Calculated properties

HfSi (Pnma), Hf vacancy; r2SCAN; relaxation volume V_rel calculated with a supercell of 96 lattice sites: -2.4 Å³
zincblende InP (F-43m, cubic), Na incorporated on the In sublattice (Na_{In}), in its lowest form at each charge; DD-r2SCAN; trace of the relaxation volume tensor for q = -1, EF at the VBM: 7.4 Å³; relaxation volume ΔV_rel of the -1 charge state, Fermi energy at the conduction band edge: -6.7 Å³; formation energy shift per percent of tensile biaxial (001) strain, q = -1, at EF = EV: -30 meV/%; strain derivative of the defect formation energy for uniaxial stress along [110] (tensile strain positive), charge state -1, EF at the VBM, minimum over defect orientations: -26 meV/%; maximum strain derivative of the defect formation energy over orientations, uniaxial tension along [110], charge state -1, Fermi level at the VBM: -4 meV/%
C (Fd-3m, cubic), Au at a substitutional site (Au_{C}), in its lowest form at each charge; HSE06; V_rel (q = 0): 15.3 Å³; dE_f/dε for biaxial strain in the (001) plane, tension positive, q = 0: -789 meV/%; ∂E_form/∂ε for [110] uniaxial loading with free lateral relaxation, tensile strain positive, charge 0: -391 meV/%
α-GaN, Al-vacancy pair (Al_{Ga}–Vac_{Ga}), in the lowest form on its migration path; HSE06 (remark: a rival form or path lies close; not checked against measurements); trace of the relaxation volume tensor for q = -3, EF at the VBM: 3.1 Å³; relaxation volume ΔV_rel of the -3 charge state, Fermi energy at the conduction band edge: -15.2 Å³
CoSi2 (Fm-3m, cubic), Ar incorporated on the Co sublattice (Ar_{Co}); r2SCAN; relaxation volume V_rel calculated with a supercell of 192 lattice sites: 24.5 Å³; d_min(defect–Si): 2.74 Å; Bader charge on the Ar point-defect atom: -0.21 e
corundum (Al2O3), interstitial P (P_{i}), in the lowest form on its migration path; PBEsol (remark: a rival form or path lies close; not checked against measurements); trace of the relaxation volume tensor for q = -1, EF at the VBM: 23.7 Å³; relaxation volume ΔV_rel of the -1 charge state, Fermi energy at the conduction band edge: 15.5 Å³
OsAl (Pm-3m, cubic), interstitial Cl (Cl_{i}), most stable site, Cl next to 2 Al and 4 Os; r2SCAN (remark: rough, from a coarse k-mesh); trace of the relaxation volume tensor: 20.2 Å³
4H-SiC, P-O pair (P_{Si}–O_{i}), in its lowest form at each charge; r2SCAN (remark: not checked against measurements); trace of the relaxation volume tensor for q = +1, EF at the VBM: 7.5 Å³; relaxation volume ΔV_rel of the +1 charge state, Fermi energy at the conduction band edge: 7.8 Å³; formation energy shift per percent of tensile biaxial (001) strain, q = +1, at EF = EV: -29 meV/%; strain derivative of the defect formation energy for uniaxial stress along [100] (tensile strain positive), charge state +1, EF at the VBM, minimum over defect orientations: -35 meV/%; maximum strain derivative of the defect formation energy over orientations, uniaxial tension along [100], charge state +1, Fermi level at the VBM: 20 meV/%
InGaZnO4 (P2/m, monoclinic), Mg-O pair (Mg_{Zn}–O_{i}), with its cations ordered, in its lowest form at each charge; r2SCAN (remark: the pair may not be bound; not checked against measurements); V_rel (q = 0): 8.2 Å³; dE_f/dε for biaxial strain in the (001) plane, tension positive, q = 0: -124 meV/%; ∂E_form/∂ε for [100] uniaxial loading with free lateral relaxation, tensile strain positive, charge 0: -49 meV/%
rocksalt MgO, Pt incorporated on the Mg sublattice (Pt_{Mg}), in its lowest form at each charge; DD-r2SCAN (remark: not checked against measurements); trace of the relaxation volume tensor for q = +1, EF at the VBM: 5.0 Å³; relaxation volume ΔV_rel of the +1 charge state, Fermi energy at the conduction band edge: 15.3 Å³
Nb (Im-3m, cubic), Sb at a substitutional site (Sb_{Nb}); r2SCAN; relaxation volume V_rel calculated with a supercell of 216 lattice sites: 2.6 Å³; d_min(defect–Nb): 2.93 Å; Bader charge on the Sb point-defect atom: -1.09 e
baddeleyite-type HfO2, oxygen divacancy (Vac_{O}–Vac_{O}), in its lowest form at each charge; r2SCAN (remark: not checked against measurements); V_rel (q = 0): -2.5 Å³; dE_f/dε for biaxial strain in the (001) plane, tension positive, q = 0: -7 meV/%; ∂E_form/∂ε for [100] uniaxial loading with free lateral relaxation, tensile strain positive, charge 0: 4 meV/%
cubic CaF2, interstitial P (P_{i}), in the lowest form on its migration path; HSE06 (remark: a rival form or path lies close; not checked against measurements); trace of the relaxation volume tensor for q = -1, EF at the VBM: 38.3 Å³; relaxation volume ΔV_rel of the -1 charge state, Fermi energy at the conduction band edge: 26.1 Å³
rock-salt TiN (Fm-3m), F on N's site next to a vacancy of N, in the lowest form on its migration path; PBEsol (remark: a rival form or path lies close; not checked against measurements); trace of the relaxation volume tensor: 3.7 Å³
Ni (Fm-3m, cubic), Si at a substitutional site (Si_{Ni}); PBEsol (remark: the same calculation in RPBE missed its lab check); trace of the relaxation volume tensor: -0.2 Å³; dE_f/dε for biaxial strain in the (111) plane, tension positive: 4 meV/%; formation energy change per unit tensile strain under [100] uniaxial stress: 1 meV/%
bixbyite In2O3 (Ia-3), Mg on In's site next to a vacancy of O, in its lowest form at each charge; HSEsol (remark: not checked against measurements); trace of the relaxation volume tensor for q = +1, EF at the VBM: -1.7 Å³; relaxation volume ΔV_rel of the +1 charge state, Fermi energy at the conduction band edge: 3.9 Å³; (dE_f/dε_∥)_min over orientations, (001) biaxial strain, tension positive, q = +1, EF = E_VBM: 17 meV/%; largest (most positive) strain derivative of the formation energy among defect orientations, (001) biaxial tension, charge state +1, Fermi level at the valence band maximum: 23 meV/%; strain derivative of the defect formation energy for uniaxial stress along [110] (tensile strain positive), charge state +1, EF at the VBM, minimum over defect orientations: -18 meV/%; maximum strain derivative of the defect formation energy over orientations, uniaxial tension along [110], charge state +1, Fermi level at the VBM: 30 meV/%
Ta (Im-3m, cubic), Ge at a substitutional site (Ge_{Ta}); r2SCAN; relaxation volume V_rel calculated with a supercell of 216 lattice sites: -3.1 Å³; d_min(defect–Ta): 2.87 Å; Bader charge on the Ge point-defect atom: -1.07 e
CuAu-I ordered In0.5Ga0.5As, Ru incorporated on the Ga sublattice (Ru_{Ga}), an ordered alloy, in its lowest form at each charge; HSE06 (remark: not checked against measurements); V_rel (q = 0): -4.9 Å³; dE_f/dε for biaxial strain in the (001) plane, tension positive, q = 0: -11 meV/%; formation energy change per unit tensile strain under uniaxial stress along [100] (tetragonal axes), lowest value over orientations, q = 0: -38 meV/%; max. dE_f/dε over orientations (uniaxial stress ∥ [100], tetragonal cell, tensile ε > 0, q = 0): 27 meV/%
rocksalt TiC (Fm-3m, cubic), interstitial F (F_{i}), in the lowest form on its migration path; PBEsol (remark: a rival form or path lies close; not checked against measurements); trace of the relaxation volume tensor: 10.3 Å³
α-quartz SiO2, O interstitial (O_{i}), in its lowest form at each charge; DD-r2SCAN (remark: not checked against measurements); trace of the relaxation volume tensor for q = -2, EF at the VBM: 28.5 Å³; relaxation volume ΔV_rel of the -2 charge state, Fermi energy at the conduction band edge: -12.8 Å³; formation energy shift per percent of tensile biaxial (001) strain, q = -2, at EF = EV: -184 meV/%; strain derivative of the defect formation energy for uniaxial stress along [100] (tensile strain positive), charge state -2, EF at the VBM, minimum over defect orientations: -89 meV/%; maximum strain derivative of the defect formation energy over orientations, uniaxial tension along [100], charge state -2, Fermi level at the VBM: -68 meV/%
beta-Si3N4 (P6_3/m, hexagonal), As incorporated on the N sublattice (As_{N}), in its lowest form at each charge; DD-r2SCAN (remark: not checked against measurements); V_rel (q = 0): 12.6 Å³; dE_f/dε for biaxial strain in the (001) plane, tension positive, q = 0: -301 meV/%; strain derivative of the defect formation energy for uniaxial stress along [100] (tensile strain positive), charge state 0, minimum over defect orientations: -235 meV/%; highest slope of formation energy vs. tensile strain among defect orientations, uniaxial stress along [100], charge 0: 91 meV/%
c-Si, interstitial Na (Na_{i}), in the lowest form on its migration path; PBEsol (remark: the same calculation in r2SCAN missed its lab check); trace of the relaxation volume tensor for q = +1, EF at the VBM: 14.8 Å³; relaxation volume ΔV_rel of the +1 charge state, Fermi energy at the conduction band edge: 11.8 Å³
khatyrkite (CuAl2), Ti incorporated on the Cu sublattice (Ti_{Cu}); RPBE (remark: not checked against measurements); trace of the relaxation volume tensor: 11.0 Å³; dE_f/dε for biaxial strain in the (001) plane, tension positive: -87 meV/%; formation energy change per unit tensile strain under [100] uniaxial stress: -28 meV/%
B2 NiAl, Fe incorporated on the Al sublattice (Fe_{Al}); PBEsol (remark: not checked against measurements); trace of the relaxation volume tensor: -1.3 Å³; local magnetic moment on the solute atom: 2.7 μB; total magnetization change on defect formation: 3.5 μB; dE_f/dε for biaxial strain in the (001) plane, tension positive: 10 meV/%; formation energy change per unit tensile strain under [100] uniaxial stress: 3 meV/%